HSE06 predicts that a nearest-neighbor Ta<sub>Zr</sub>–Sr<sub>Zr</sub> pair in monoclinic zirconium(IV) oxide (charge 0, spin 1/2, about C1 symmetry, nucleus: Sr with 7 O at 2.33 to 2.47 Å, part of the defect, 2.38 Å from the atom with the most spin) (remark: this charge is never the stable one; the isotropic part lacks core polarization) has a principal HFCC A(⁸⁷Sr), smallest in magnitude of -11.1 MHz, an intermediate-magnitude principal value of the ⁸⁷Sr hyperfine tensor of -11.1 MHz and a strontium-87 hyperfine tensor eigenvalue with the largest absolute value of -26.4 MHz.